First-principles data

Crystal	Space group	Case	Functional	Remark	Result
tetragonal Fe3Pt2Mn3	P-4m2	-	PET-OMat-S (machine-learned potential)	not the ground state	formation energy per atom -0.1 eV per atom
monoclinic ZrWSn2Se4S4	C2/m	-	r²SCAN	-	theoretical VBM–CBM gap 0.0 eV
rhombohedral La3Ir8Ag	R3m	-	PET-MAD-S 1.6 (machine-learned potential)	-	cell volume per atom 19 Å³/atom
monoclinic Zn10SSe8Te	Cm	-1% isotropic strain within the (001) plane	GGA-PBEsol	-	theoretical VBM–CBM gap 0.9 eV